{"compound": "orthorhombic Be2B2O5", "space_group": "Cmc2_1", "method": "TASK", "computed smallest vertical gap minus fundamental gap at the TASK level [eV]": 0.27}
{"compound": "orthorhombic MgSb", "space_group": "Pbca", "system": "carriers: electrons", "method": "full matrix elements in PBEsol, on HSE06's bands", "μ_n computed using full matrix elements [cm²/(V s)]": 130}
{"compound": "rhombohedral HgCd(CO3)2", "space_group": "R-3", "method": "DFT-HSE06", "computed direct gap E_g^dir [eV]": 4.09, "density [g/cc]": 5.99, "energy above the convex hull of competing phases [meV per atom]": -1}
{"compound": "ScZr2Nb12", "space_group": "I4/mmm", "method": "DFT-r2SCAN", "remark": "the magnetic order is undecided", "largest site-resolved magnetic moment [Bohr magnetons]": 0.51, "μ_0M [T]": 0.06, "magnitude of the spin polarization at the Fermi level [%]": 5, "min(E_non-FM) − E_FM [meV per magnetic atom]": 0.0}
{"compound": "LiNbO3-type FeInO3", "space_group": "R3c", "system": "(11-20)-oriented surface", "method": "r2SCAN+U", "γ_surf [J/m2]": 1.44}
{"compound": "RhIr4", "space_group": "Immm", "method": "DFT-r2SCAN", "density [g/cc]": 20.55, "energy above the convex hull of competing phases [meV per atom]": 5, "cohesive energy E_c [eV atom⁻¹]": 6.77, "N(E_F) [per eV per atom]": 0.99}
{"compound": "tetragonal hafnium tetraboride", "space_group": "P4/mbm", "method": "DFT-PBEsol", "ΔE_f [eV atom⁻¹]": -0.29}
{"compound": "V2Mo2H", "space_group": "P-4m2", "method": "DFT-r2SCAN", "net spin moment [μB per atom]": 0.00}
{"compound": "rhombohedral Pt3S2", "space_group": "R-3m", "method": "vdW-DF-cx", "net spin moment [μB per atom]": 0.00}
{"compound": "orthorhombic MnTi2O5", "space_group": "Cmcm", "method": "r2SCAN+U", "minimum optical phonon frequency at q = 0 [cm-1]": 107}
{"compound": "monoclinic Ca2SnGeTe4", "space_group": "Cm", "method": "DFT-r2SCAN", "average volume per atom [Å3/atom]": 32.1}
{"compound": "monoclinic beryllium diphosphide", "space_group": "P2_1/c", "method": "DFT-r2SCAN", "net spin moment [μB per atom]": 0.00}